Relaxed structures from a DFT study of Al on Si's site next to Si on N's site in Si3N4 (P63/m)

They can include metastable forms and reference structures, such as a clean host or a free molecule. Learned potentials proposed many of the starting structures, and made any amorphous part.

A periodic cell (AlN95Si72, charge +3, net moment 1 μB), relaxed in HSE06:
168
Lattice="0 -13.173 0 11.4082 -6.5865 0 -3.8027 6.5865 11.6245" pbc="T T T"
Al 1.294 -13.511 0.628
Si 11.165 -17.113 0.723
N 8.666 -15.374 0.72
Si 5.684 -14.503 0.735
Si 10.065 -14.345 0.719
N 5.339 -12.85 0.714
N 1.313 -11.477 0.73
N 8.97 -11.215 0.724
Si 7.408 -10.473 0.715
N 0.031 -8.833 0.727
N 7.605 -8.764 0.716
N 4.823 -8.725 0.729
Si 1.602 -8.123 0.724
Si 9.189 -8.114 0.719
Si 6.234 -7.723 0.726
N 1.391 -6.406 0.723
N 9.053 -6.386 0.721
N 5.177 -4.593 0.729
Si 3.54 -4.132 0.727
N 0.906 -2.11 0.743
Si 3.461 -1.749 1.493
N 10.394 -17.613 2.181
Si 7.904 -15.88 2.187
N 6.342 -15.09 2.191
N 2.47 -13.471 2.156
N 10.028 -13.401 2.175
Si 5.247 -11.948 2.191
Si 9.794 -11.679 2.175
Si 2.299 -11.629 2.215
N 3.839 -10.956 2.158
N 6.615 -10.944 2.185
Si 4.032 -9.22 2.18
N 2.42 -8.596 2.179
N 10.004 -8.556 2.192
N 6.201 -6.779 2.182
Si 1.313 -5.493 2.19
Si 8.987 -5.457 2.185
Si 6.037 -5.065 2.186
N 2.768 -4.522 2.197
N -0.017 -4.41 2.178
N 7.619 -4.399 2.17
Si 0.146 -2.704 2.188
N 3.775 -2.18 3.31
N 8.664 -15.373 3.642
Si 5.477 -14.641 3.614
Si 10.058 -14.342 3.639
N 5.214 -12.947 3.613
N 1.384 -11.272 3.615
N 8.979 -11.216 3.628
Si -0.21 -10.523 3.636
Si 7.414 -10.477 3.646
N 0.017 -8.816 3.631
N 7.602 -8.768 3.645
N 4.82 -8.745 3.635
Si 1.596 -8.134 3.645
Si 6.227 -7.731 3.641
N 1.392 -6.412 3.644
N 9.017 -6.382 3.639
N 5.197 -4.593 3.63
Si 3.596 -4.001 3.617
N 0.979 -2.184 3.638
Si 9.184 -8.102 3.652
Si 2.314 -1.147 3.704
Si 5.195 -12.002 5.092
Si 2.225 -11.644 5.103
N 3.809 -10.977 5.067
N 6.59 -10.99 5.08
Si 4.019 -9.254 5.09
N 2.424 -8.579 5.093
N -1.392 -6.803 5.08
N 6.192 -6.785 5.088
Si 1.372 -5.442 5.085
Si 8.992 -5.436 5.094
Si -1.594 -5.083 5.078
Si 6.028 -5.067 5.098
N -0.001 -4.401 5.081
N 2.782 -4.393 5.063
N 7.612 -4.391 5.079
Si 0.182 -2.691 5.115
Si 7.831 -2.685 5.084
N -1.384 -1.973 5.095
N 6.221 -1.976 5.061
N 2.403 -0.211 5.103
N -1.005 2.161 5.087
N 3.804 -2.193 6.448
N 8.62 -15.346 6.533
N 5.211 -12.965 6.527
N 1.377 -11.204 6.536
N 8.98 -11.21 6.521
Si -0.21 -10.498 6.543
Si 7.399 -10.495 6.536
N 4.819 -8.758 6.54
N 7.603 -8.78 6.543
Si 1.593 -8.109 6.547
Si 9.191 -8.104 6.548
Si -1.381 -7.744 6.538
Si 6.224 -7.739 6.541
N 1.43 -6.38 6.535
N 9.017 -6.379 6.543
N 5.183 -4.607 6.534
Si 3.602 -3.913 6.528
N 1.018 -2.179 6.542
Si 5.398 -1.512 6.528
N 0.002 -8.784 6.561
Si 2.417 -1.165 6.562
Si 5.184 -12.012 7.983
N 3.803 -10.973 7.987
N 6.587 -10.999 7.983
Si 4.013 -9.257 7.99
N 2.422 -8.554 8.008
N -1.405 -6.8 7.987
N 6.193 -6.788 7.99
Si 1.391 -5.422 7.978
Si -1.587 -5.07 7.963
Si 6.018 -5.066 7.99
N 0.006 -4.391 7.992
N 2.789 -4.393 7.976
N 7.608 -4.391 7.993
Si 0.208 -2.672 7.999
Si 7.816 -2.677 7.985
N -1.374 -1.971 7.993
N 6.229 -1.97 7.974
N 2.401 -0.198 7.99
Si -2.42 1.156 7.992
Si 2.215 1.527 7.99
N -1.016 2.185 8
Si 7.388 -10.483 9.423
N 4.834 -8.769 9.439
Si 6.227 -7.735 9.436
N 1.417 -6.359 9.447
N 5.18 -4.616 9.441
N -2.416 -4.55 9.404
Si 3.609 -3.89 9.42
N 1.022 -2.151 9.442
N 3.807 -2.178 9.409
Si -2.216 -1.532 9.438
Si 5.395 -1.511 9.423
Si 2.428 -1.142 9.443
N -2.396 0.194 9.44
N 5.211 0.209 9.433
N 1.378 1.983 9.446
Si -0.206 2.681 9.445
N -2.785 4.395 9.449
N 7.599 -8.776 9.45
Si 1.593 -8.084 9.452
Si -1.39 -7.743 9.451
N 0.007 -8.776 9.558
N -1.445 -6.726 10.818
Si -1.528 -5.02 10.785
Si 5.185 -12.031 10.884
N 3.81 -10.979 10.904
N 6.602 -11.025 10.885
Si 4.058 -9.278 10.888
N 2.471 -8.525 10.902
N 6.209 -6.803 10.901
Si 1.415 -5.361 10.856
Si 5.997 -5.082 10.895
N 2.801 -4.356 10.876
N 7.593 -4.408 10.909
N 0.025 -4.344 10.909
Si 7.79 -2.706 10.88
Si 0.227 -2.626 10.895
N -1.382 -1.992 10.9
N 6.225 -1.964 10.883
N 2.4 -0.19 10.9
Si -2.465 1.121 10.886
Si 2.224 1.528 10.881
N -1.041 2.146 10.889

A periodic cell (AlN95Si72, charge +2), relaxed in HSE06:
168
Lattice="0 -13.173 0 11.4082 -6.5865 0 -3.8027 6.5865 11.6245" pbc="T T T"
N 8.633 -15.352 0.727
Si 5.515 -14.713 0.725
Al 2.942 -14.52 0.725
Si 10.035 -14.324 0.728
N 5.14 -13.018 0.724
N 8.99 -11.208 0.726
N 1.41 -11.14 0.725
Si -0.225 -10.474 0.726
Si 7.406 -10.507 0.725
N 0.007 -8.773 0.729
N 4.834 -8.758 0.726
N 7.605 -8.794 0.722
Si 1.607 -8.123 0.726
Si 9.188 -8.115 0.725
Si 6.237 -7.737 0.723
N 1.443 -6.394 0.725
N 8.949 -6.395 0.726
N 5.21 -4.609 0.725
Si 3.619 -4.033 0.725
N 1.064 -2.162 0.724
Si 0.692 -0.285 0.725
N 2.248 -13.365 2.099
N 10.393 -17.586 2.175
Si 7.853 -15.866 2.188
N 6.251 -15.155 2.189
N 10.004 -13.385 2.184
Si 5.196 -12.019 2.192
Si 9.812 -11.668 2.181
Si 2.243 -11.585 2.195
N 3.833 -10.975 2.174
N 6.603 -11.03 2.17
Si 4.033 -9.246 2.182
N 2.436 -8.574 2.182
N 10.046 -8.57 2.17
N 6.192 -6.791 2.181
Si 1.382 -5.458 2.177
Si 8.99 -5.447 2.177
Si 6.037 -5.072 2.199
N 0.008 -4.42 2.166
N 2.79 -4.401 2.169
N 7.618 -4.395 2.183
Si 0.205 -2.727 2.19
N 3.776 -2.161 3.492
N 8.631 -15.347 3.638
Si 5.39 -14.686 3.631
Si 10.034 -14.326 3.643
N 5.195 -12.969 3.629
N 1.381 -11.185 3.63
N 8.988 -11.207 3.631
Si -0.214 -10.492 3.635
Si 7.402 -10.506 3.633
N 0.005 -8.78 3.638
N 4.83 -8.764 3.637
N 7.61 -8.789 3.618
Si 1.6 -8.115 3.637
Si 9.202 -8.113 3.633
Si 6.232 -7.744 3.636
N 1.434 -6.385 3.63
N 9.026 -6.388 3.631
N 5.181 -4.596 3.631
Si 3.598 -3.898 3.629
N 1.005 -2.196 3.626
Si 2.36 -1.138 3.608
Si 5.184 -12.015 5.092
Si 2.21 -11.645 5.087
N 3.803 -10.979 5.082
N 6.59 -11.003 5.081
Si 4.016 -9.261 5.09
N 2.428 -8.563 5.091
N -1.403 -6.794 5.096
N 6.199 -6.791 5.083
Si 1.389 -5.43 5.081
Si 8.991 -5.434 5.086
Si -1.589 -5.07 5.088
Si 6.016 -5.066 5.09
N 0.004 -4.397 5.079
N 2.787 -4.391 5.072
N 7.607 -4.392 5.083
Si 0.203 -2.684 5.094
Si 7.813 -2.677 5.084
N -1.375 -1.976 5.085
N 6.216 -1.977 5.074
N 2.377 -0.205 5.061
N -1.017 2.18 5.086
N 8.616 -15.345 6.537
N 5.21 -12.968 6.538
N 1.372 -11.202 6.537
N 8.982 -11.204 6.537
Si -0.21 -10.494 6.54
Si 7.396 -10.498 6.537
N 4.818 -8.759 6.542
N 7.605 -8.782 6.534
Si 1.593 -8.104 6.54
Si 9.198 -8.107 6.538
Si -1.387 -7.741 6.55
Si 6.225 -7.742 6.538
N 1.42 -6.378 6.534
N 9.028 -6.379 6.541
N 5.178 -4.615 6.539
Si 3.595 -3.909 6.535
N 1.02 -2.178 6.534
N 3.8 -2.192 6.504
Si 5.392 -1.518 6.535
Si 2.417 -1.153 6.526
N -0.002 -8.776 6.575
Si 5.187 -12.021 7.993
N 3.804 -10.979 7.995
N 6.59 -11.001 7.993
Si 4.013 -9.263 7.992
N 2.414 -8.564 8.002
N -1.424 -6.792 8.014
N 6.202 -6.793 7.991
Si 1.384 -5.427 7.982
Si -1.591 -5.059 7.987
Si 6.016 -5.071 7.99
N 0.002 -4.392 7.992
N 2.788 -4.412 7.99
N 7.608 -4.397 7.996
Si 0.214 -2.674 7.988
Si 7.806 -2.684 7.979
N -1.371 -1.976 7.989
N 6.226 -1.976 7.986
N 2.395 -0.205 7.982
Si -2.415 1.156 7.992
Si 2.213 1.521 7.984
N -1.019 2.199 8.003
Si 7.391 -10.493 9.442
N 4.829 -8.762 9.441
N 7.611 -8.781 9.448
Si 1.588 -8.099 9.444
Si 6.232 -7.741 9.44
N 1.396 -6.382 9.443
N -2.42 -4.598 9.445
N 5.185 -4.619 9.446
Si 3.6 -3.919 9.441
N 1.028 -2.178 9.439
N 3.807 -2.202 9.445
Si -2.202 -1.529 9.44
Si 5.399 -1.526 9.441
Si 2.429 -1.156 9.434
N -2.369 0.202 9.446
N 5.221 0.198 9.447
N 1.377 1.989 9.443
Si -0.206 2.689 9.446
N -2.8 4.393 9.447
Si -1.443 -7.725 9.467
N -0.026 -8.747 9.584
Si 5.188 -12.033 10.901
N 3.815 -10.982 10.894
N 6.59 -11 10.903
Si 4.051 -9.28 10.89
N 2.448 -8.57 10.887
N 6.201 -6.799 10.898
Si 1.394 -5.432 10.882
Si 6.009 -5.082 10.897
Si -1.56 -4.998 10.88
N 0.031 -4.388 10.9
N 2.801 -4.442 10.903
N 7.614 -4.42 10.909
Si 0.231 -2.66 10.894
Si 7.81 -2.727 10.883
N -1.366 -1.987 10.895
N 6.243 -1.984 10.903
N 2.39 -0.205 10.889
Si -2.421 1.129 10.897
Si 2.234 1.515 10.876
N -1.014 2.186 10.906
N -1.555 -6.779 10.976

A periodic cell (AlN95Si72, charge +1, net moment 1 μB), relaxed in HSE06:
168
Lattice="0 -13.173 0 11.4082 -6.5865 0 -3.8027 6.5865 11.6245" pbc="T T T"
N 8.68 -15.392 0.717
Si 10.051 -14.339 0.72
Al 1.776 -13.856 0.709
N 5.376 -12.798 0.711
N 1.38 -11.243 0.719
N 8.956 -11.22 0.721
Si -0.212 -10.514 0.723
Si 7.394 -10.475 0.715
N 0.01 -8.808 0.729
N 7.611 -8.77 0.716
N 4.818 -8.699 0.726
Si 1.585 -8.123 0.725
Si 9.198 -8.115 0.716
Si 6.247 -7.727 0.722
N 1.331 -6.416 0.719
N 9.048 -6.388 0.721
N 5.205 -4.747 0.72
N 0.833 -2.191 0.721
Si 5.673 -14.471 0.75
Si 3.563 -4.242 0.754
Si 3.71 -2.119 1.348
N 10.408 -17.603 2.186
Si 7.919 -15.876 2.191
N 6.422 -15.026 2.205
N 9.986 -13.396 2.176
Si 5.207 -11.927 2.182
Si 9.778 -11.676 2.176
Si 2.228 -11.534 2.231
N 3.822 -10.911 2.179
N 6.596 -10.922 2.194
Si 4.026 -9.198 2.182
N 9.99 -8.575 2.198
N 2.421 -8.546 2.187
N 6.241 -6.804 2.195
Si 1.288 -5.526 2.204
Si 9.009 -5.451 2.18
Si 6.061 -5.096 2.182
N 2.783 -4.683 2.228
N -0.035 -4.428 2.194
N 7.633 -4.4 2.176
Si 0.142 -2.72 2.185
N 2.302 -13.238 2.309
N 3.794 -2.206 3.258
Si 5.478 -14.636 3.587
Si 10.044 -14.323 3.642
N 5.2 -12.939 3.61
N 8.966 -11.214 3.633
Si 7.402 -10.475 3.648
N -0.007 -8.786 3.638
N 4.815 -8.727 3.645
Si 9.187 -8.101 3.65
N 9.025 -6.379 3.64
N 5.206 -4.605 3.62
Si 3.588 -4.029 3.596
N 1.007 -2.206 3.623
Si 2.332 -1.107 3.63
N 8.687 -15.394 3.657
N 1.384 -11.105 3.673
Si -0.228 -10.486 3.652
N 7.606 -8.77 3.67
Si 1.581 -8.136 3.657
Si 6.235 -7.737 3.651
N 1.323 -6.429 3.673
Si 5.182 -12.002 5.084
Si 2.211 -11.632 5.098
N 3.804 -10.97 5.084
N 6.582 -10.988 5.086
Si 4.012 -9.25 5.093
N 2.426 -8.558 5.107
N -1.416 -6.79 5.087
N 6.198 -6.783 5.095
Si 1.358 -5.444 5.09
Si 8.989 -5.432 5.092
Si -1.6 -5.069 5.083
Si 6.024 -5.065 5.091
N -0.007 -4.392 5.089
N 2.782 -4.414 5.06
N 7.607 -4.391 5.082
Si 0.2 -2.682 5.094
Si 7.828 -2.683 5.081
N -1.374 -1.967 5.092
N 6.222 -1.967 5.05
N 2.391 -0.207 5.089
N -1.019 2.172 5.103
N 3.801 -2.193 6.43
N 8.616 -15.345 6.532
N 5.208 -12.964 6.525
N 1.371 -11.203 6.548
N 8.976 -11.2 6.528
Si 7.394 -10.492 6.538
N 4.815 -8.754 6.544
N 7.603 -8.777 6.546
Si 9.195 -8.102 6.543
Si -1.389 -7.739 6.536
Si 6.222 -7.738 6.545
N 1.415 -6.378 6.545
N 9.015 -6.377 6.541
N 5.177 -4.606 6.529
Si 3.593 -3.912 6.515
N 1.02 -2.178 6.536
Si 5.394 -1.511 6.513
Si 2.414 -1.155 6.535
Si -0.214 -10.497 6.556
N -0.005 -8.78 6.568
Si 1.588 -8.104 6.558
Si 5.181 -12.011 7.981
N 3.799 -10.973 7.986
N 6.582 -10.996 7.983
Si 4.007 -9.257 7.994
N 2.416 -8.552 8.018
N -1.413 -6.794 7.979
N 6.186 -6.785 7.989
Si 1.383 -5.421 7.987
Si -1.592 -5.061 7.976
Si 6.013 -5.063 7.985
N 0.002 -4.386 7.988
N 2.782 -4.392 7.966
N 7.602 -4.387 7.981
Si 0.207 -2.669 7.991
Si 7.813 -2.673 7.983
N -1.373 -1.963 7.988
N 6.225 -1.968 7.962
N 2.403 -0.2 7.977
Si -2.427 1.157 7.993
Si 2.212 1.524 7.992
N -1.018 2.182 8.014
Si 7.385 -10.481 9.429
N 4.841 -8.78 9.433
N 7.593 -8.773 9.447
Si -1.396 -7.729 9.448
Si 6.222 -7.736 9.437
N 5.168 -4.621 9.431
N -2.417 -4.523 9.402
Si 3.603 -3.887 9.409
N 3.806 -2.182 9.37
N 1.016 -2.143 9.433
Si -2.222 -1.53 9.435
Si 5.387 -1.51 9.411
Si 2.431 -1.152 9.422
N -2.433 0.186 9.426
N 5.218 0.211 9.429
N -2.792 4.396 9.446
Si 1.595 -8.081 9.476
N 1.416 -6.354 9.451
N 1.385 1.973 9.453
Si -0.209 2.662 9.474
N -0.001 -8.781 9.581
N -1.452 -6.671 10.77
Si -1.565 -4.976 10.833
Si 5.2 -12.028 10.888
N 3.819 -10.984 10.896
N 6.604 -11.014 10.888
Si 4.058 -9.277 10.89
N 2.506 -8.492 10.903
N 6.179 -6.803 10.897
Si 1.408 -5.345 10.866
Si 5.982 -5.084 10.889
N 7.573 -4.42 10.879
N 0.022 -4.327 10.893
N 2.795 -4.329 10.861
Si 7.758 -2.712 10.871
Si 0.222 -2.617 10.894
N -1.379 -1.96 10.896
N 6.188 -1.987 10.862
N 2.441 -0.22 10.876
Si -2.481 1.109 10.883
Si 2.245 1.491 10.879
N -1.026 2.055 10.888

A periodic cell (AlN95Si72), relaxed in HSE06:
168
Lattice="0 -13.173 0 11.4082 -6.5865 0 -3.8027 6.5865 11.6245" pbc="T T T"
N 8.692 -15.407 0.717
Si 10.043 -14.331 0.723
N 5.372 -12.822 0.714
N 8.954 -11.224 0.721
N 1.399 -11.128 0.718
Si -0.208 -10.494 0.725
Si 7.39 -10.484 0.716
N 0.002 -8.786 0.731
N 7.609 -8.781 0.718
N 4.818 -8.705 0.726
Si 1.585 -8.12 0.727
Si 9.201 -8.126 0.717
Si 6.249 -7.737 0.72
N 1.326 -6.413 0.721
N 9.057 -6.396 0.723
N 5.231 -4.838 0.713
N 0.754 -2.176 0.711
Al 1.988 -0.875 0.738
Si 5.684 -14.512 0.765
Si 3.614 -4.266 0.763
Si 3.747 -2.17 1.315
N 10.415 -17.596 2.19
Si 7.936 -15.88 2.2
N 6.477 -14.992 2.229
N 9.969 -13.393 2.181
Si 5.193 -11.94 2.179
Si 9.779 -11.673 2.18
Si 2.194 -11.517 2.225
N 3.812 -10.916 2.182
N 6.59 -10.932 2.195
Si 4.023 -9.207 2.182
N 9.966 -8.595 2.209
N 2.429 -8.529 2.189
N 6.261 -6.824 2.202
Si 1.293 -5.519 2.204
Si 9.024 -5.455 2.181
Si 6.077 -5.116 2.181
N 2.794 -4.698 2.229
N -0.037 -4.43 2.2
N 7.645 -4.407 2.179
Si 0.134 -2.713 2.174
N 2.183 -13.187 2.324
N 3.81 -2.2 3.271
Si 5.482 -14.642 3.585
Si 10.044 -14.318 3.648
N 5.193 -12.942 3.614
N 8.964 -11.217 3.639
Si 7.398 -10.485 3.649
N -0.006 -8.772 3.641
N 4.814 -8.733 3.646
N 9.032 -6.383 3.644
N 5.214 -4.608 3.613
Si 3.596 -4.01 3.583
N 1.013 -2.214 3.616
Si 2.329 -1.089 3.595
N 8.71 -15.413 3.67
N 1.393 -11.046 3.691
Si -0.227 -10.471 3.659
N 7.602 -8.781 3.686
Si 1.584 -8.131 3.658
Si 9.182 -8.109 3.655
Si 6.235 -7.748 3.656
N 1.318 -6.426 3.675
Si 5.178 -12.006 5.084
Si 2.207 -11.629 5.093
N 3.803 -10.97 5.092
N 6.581 -10.994 5.091
Si 4.011 -9.252 5.094
N 2.432 -8.546 5.111
N -1.42 -6.788 5.095
N 6.198 -6.786 5.096
Si 1.363 -5.441 5.088
Si 8.993 -5.432 5.094
Si -1.598 -5.067 5.088
Si 6.025 -5.066 5.086
N -0.005 -4.392 5.093
N 2.789 -4.416 5.053
N 7.609 -4.394 5.086
Si 0.207 -2.681 5.084
Si 7.834 -2.686 5.086
N -1.373 -1.97 5.096
N 6.234 -1.964 5.054
N 2.383 -0.202 5.081
N -1.017 2.174 5.109
N 3.801 -2.193 6.426
N 8.62 -15.348 6.539
N 5.209 -12.966 6.527
N 8.977 -11.199 6.534
Si 7.395 -10.494 6.54
N 4.817 -8.757 6.545
Si 9.198 -8.103 6.545
Si -1.388 -7.738 6.545
Si 6.223 -7.74 6.546
N 1.413 -6.377 6.545
N 9.018 -6.377 6.544
N 5.178 -4.608 6.526
Si 3.593 -3.912 6.51
N 1.022 -2.181 6.533
Si 5.396 -1.514 6.509
Si 2.414 -1.153 6.521
N 1.373 -11.201 6.552
Si -0.211 -10.497 6.563
N -0.002 -8.779 6.572
N 7.604 -8.778 6.55
Si 1.591 -8.102 6.561
Si 5.184 -12.014 7.983
N 3.801 -10.978 7.986
N 6.584 -10.997 7.986
Si 4.01 -9.262 7.995
N 2.419 -8.553 8.02
N -1.415 -6.794 7.987
N 6.186 -6.787 7.989
Si 1.381 -5.425 7.989
Si -1.593 -5.061 7.987
Si 6.013 -5.064 7.983
N 0.001 -4.388 7.987
N 2.782 -4.4 7.961
N 7.602 -4.389 7.978
Si 0.207 -2.673 7.987
Si 7.813 -2.674 7.988
N -1.37 -1.961 7.989
N 6.222 -1.974 7.958
N 2.401 -0.205 7.971
Si -2.425 1.158 7.997
Si 2.213 1.519 7.992
N -1.014 2.182 8.021
Si 7.39 -10.479 9.432
N 4.852 -8.791 9.43
N 7.598 -8.77 9.449
Si 6.224 -7.737 9.438
N 5.165 -4.628 9.428
N -2.413 -4.514 9.406
Si 3.599 -3.899 9.408
N 1.013 -2.153 9.431
N 3.799 -2.196 9.351
Si -2.217 -1.526 9.438
Si 5.375 -1.518 9.403
Si 2.429 -1.167 9.411
N -2.434 0.189 9.428
N 5.224 0.205 9.428
N -2.798 4.394 9.447
Si 1.599 -8.086 9.486
Si -1.408 -7.719 9.467
N 1.416 -6.359 9.451
N 1.392 1.966 9.457
Si -0.204 2.661 9.487
N -0.003 -8.779 9.59
N -1.496 -6.666 10.783
N 6.155 -2.009 10.848
Si 5.214 -12.036 10.891
N 3.83 -10.996 10.892
N 6.608 -11.01 10.891
Si 4.069 -9.289 10.89
N 2.532 -8.491 10.897
N 6.167 -6.802 10.896
Si 1.399 -5.36 10.875
Si 5.984 -5.083 10.888
Si -1.585 -4.982 10.859
N 7.572 -4.422 10.868
N 0.016 -4.337 10.893
N 2.79 -4.341 10.862
Si 7.738 -2.703 10.874
Si 0.219 -2.629 10.895
N -1.371 -1.945 10.896
N 2.461 -0.244 10.862
Si -2.474 1.116 10.889
Si 2.262 1.464 10.873
N -1.008 2.039 10.897

A periodic cell (AlN95Si72), relaxed in HSE06:
168
Lattice="0 -13.173 0 11.4082 -6.5865 0 -3.8027 6.5865 11.6245" pbc="T T T"
N 8.616 -15.352 0.722
Si 5.402 -14.717 0.717
Si 10.002 -14.319 0.722
N 5.167 -12.995 0.716
N 1.359 -11.145 0.734
N 8.995 -11.042 0.719
Si 7.212 -10.582 0.719
Si -0.24 -10.437 0.746
Al 9.176 -9.063 0.67
N 7.424 -8.908 0.716
N 4.751 -8.758 0.728
N -0.008 -8.731 0.724
Si 1.591 -8.101 0.733
Si 6.18 -7.772 0.724
N 1.426 -6.378 0.74
N 5.188 -4.625 0.728
Si 3.604 -3.917 0.73
N 1.054 -2.228 0.708
N 3.807 -2.203 0.724
Si 2.427 -1.157 0.721
Si 10.308 -6.624 0.828
N 10.341 -17.376 2.239
Si 7.828 -15.867 2.18
N 6.238 -15.154 2.172
N 2.378 -13.375 2.175
N 9.953 -13.353 2.166
Si 5.116 -12.064 2.182
Si 2.171 -11.644 2.183
Si 9.824 -11.64 2.2
N 6.554 -11.098 2.203
N 3.771 -10.986 2.182
Si 3.984 -9.269 2.185
N 2.409 -8.553 2.195
N 10.069 -8.521 2.17
N 6.207 -6.805 2.166
Si 1.392 -5.424 2.18
Si 6.031 -5.077 2.177
N -0.001 -4.382 2.176
N 2.789 -4.408 2.18
N 7.619 -4.41 2.202
Si 0.258 -2.669 2.186
Si 9.054 -5.418 2.28
N 8.614 -15.327 3.634
Si 5.394 -14.71 3.621
Si 10.008 -14.303 3.637
N 5.167 -12.993 3.632
N 1.348 -11.192 3.645
N 8.977 -11.185 3.631
Si 7.378 -10.506 3.627
N 4.823 -8.773 3.623
N 7.61 -8.792 3.605
Si 1.594 -8.078 3.645
Si 9.196 -8.083 3.631
Si 6.227 -7.747 3.621
N 1.411 -6.358 3.632
N 5.18 -4.625 3.627
Si 3.597 -3.917 3.632
N 1.037 -2.175 3.642
N 3.802 -2.202 3.625
Si 2.434 -1.148 3.635
Si -0.215 -10.429 3.674
N 0.002 -8.719 3.675
N 9.02 -6.37 3.74
Si 5.169 -12.022 5.067
Si 2.199 -11.649 5.09
N 3.793 -10.975 5.076
N 6.578 -11.001 5.076
Si 4.014 -9.261 5.081
N 2.435 -8.544 5.087
N -1.425 -6.771 5.088
N 6.194 -6.796 5.075
Si 1.378 -5.42 5.086
Si 8.99 -5.412 5.15
Si 6.016 -5.068 5.08
Si -1.596 -5.049 5.094
N -0.003 -4.381 5.083
N 2.784 -4.409 5.083
N 7.603 -4.382 5.109
Si 0.208 -2.666 5.09
Si 7.815 -2.668 5.082
N -1.377 -1.972 5.087
N 6.227 -1.977 5.069
N 2.387 -0.202 5.089
N -1.026 2.213 5.119
N 8.629 -15.341 6.527
N 5.209 -12.971 6.505
N 1.372 -11.203 6.55
N 8.971 -11.192 6.541
Si 7.385 -10.491 6.532
N 4.826 -8.767 6.532
N 7.605 -8.776 6.524
Si 1.594 -8.102 6.539
Si 9.198 -8.104 6.542
Si -1.381 -7.731 6.537
Si 6.223 -7.74 6.531
N 1.399 -6.379 6.528
N 5.172 -4.621 6.53
Si 3.588 -3.914 6.535
N 1.015 -2.175 6.544
N 3.798 -2.198 6.533
Si 5.392 -1.522 6.515
Si 2.419 -1.156 6.541
Si -0.208 -10.486 6.564
N 0.003 -8.77 6.556
N 9.022 -6.378 6.582
N 6.232 -1.989 7.948
Si 5.185 -12.023 7.952
N 3.802 -10.985 7.978
N 6.575 -10.982 7.981
Si 4.017 -9.271 7.983
N 2.436 -8.559 7.984
N -1.411 -6.783 7.99
N 6.186 -6.79 7.985
Si 1.362 -5.441 7.983
Si -1.608 -5.06 7.997
Si 6.013 -5.066 7.978
N -0.012 -4.392 7.992
N 2.772 -4.427 7.981
N 7.607 -4.393 8.003
Si 0.206 -2.678 7.995
Si 7.82 -2.675 7.973
N -1.38 -1.979 7.996
N 2.391 -0.217 7.999
Si -2.417 1.158 8.02
Si 2.214 1.51 7.997
N -1.014 2.176 8.011
Si 7.371 -10.476 9.444
N 4.816 -8.772 9.439
N 7.591 -8.761 9.434
Si 1.602 -8.129 9.44
Si -1.359 -7.738 9.436
Si 6.202 -7.735 9.439
N 1.367 -6.411 9.422
N -2.457 -4.614 9.446
N 5.165 -4.634 9.431
Si 3.574 -3.939 9.433
N 3.801 -2.226 9.445
Si 5.404 -1.551 9.409
Si -2.221 -1.523 9.443
Si 2.426 -1.174 9.449
N 5.225 0.173 9.356
N -2.74 4.393 9.41
N 0.011 -8.791 9.454
N 1.015 -2.191 9.453
N -2.384 0.2 9.46
N 1.383 1.96 9.452
Si -0.2 2.669 9.456
N 6.271 -2.116 10.774
Si -3.533 3.873 10.846
N 3.822 -11.031 10.893
N 6.544 -10.907 10.901
Si 4.03 -9.309 10.894
N 2.442 -8.58 10.891
N -1.42 -6.789 10.896
N 6.147 -6.776 10.902
Si 1.311 -5.481 10.875
Si -1.633 -5.061 10.906
Si 6.031 -5.059 10.86
N 2.749 -4.517 10.861
N -0.033 -4.402 10.892
N 7.63 -4.425 10.901
Si 0.18 -2.685 10.895
N -1.397 -1.974 10.896
N 2.4 -0.228 10.904
Si -2.394 1.134 10.91
Si 5.22 1.063 10.853
Si 2.224 1.499 10.901
N -1.006 2.165 10.905
